Computed values

- bare cubic TaN(100), distorted, surface Ta atom (bonded to 5 N, and to O of the adsorbate; 0.5 Å below the adsorbate-free surface's top heavy atom; one of 2 alike) beside reacted H2O2 (split into 2 × OH (on Ta)), coverage 0.65 per nm²: RPBE ΔSCF on r2SCAN+rVV10 geometries (remark: its lab check passed, but had no case like this; the thin slab distorts; the surface is metastable, as it has a lower form; the slab is probably too thin, so it may be 0.4 eV off; its calibration, in a metal, may not carry over; other products may be lower) Ta 4f7/2 binding energy (referenced to the Fermi level, calibrated to one measured line) 24.00 eV
- clean Ta(110), surface Ta atom (bonded to 10 Ta, and to 2 O and C of the adsorbate; level with the adsorbate-free surface's top heavy atom) beside reacted acetic acid (split into C2H3O (on Ta) and OH (on Ta)), coverage 0.81 per nm²: PBEsol ΔSCF on r2SCAN+rVV10 geometries (remark: other products may be lower) Ta 4f7/2 binding energy (referenced to the Fermi level, calibrated to one measured line) 22.31 eV, Ta 4f7/2 BE shift from the substrate signal 0.75 eV